DFT results

ordered Sn0.5Ge0.5O in #8 / rev-vdW-DF2 / volume 16.6 Å3/atom